- the gas-phase ion-pair formation e⁻ + Et2S → CH3CHSCH2CH3⁺ + H⁻ + e⁻, parent molecule: diethyl sulfide: PBE0-D3(BJ)//ωB97X-D3(BJ) (remark: not checked against measurements) minimum energy thermochemically required for the reaction at 0 K 9.52 eV
- the gas-phase dissociative electron attachment e⁻ + Ga(NHMe) → Ga + NHMe⁻: PBE0-D3(BJ)//ωB97X-D3(BJ) (remark: not checked against measurements) minimum energy thermochemically required for the reaction at 0 K 2.96 eV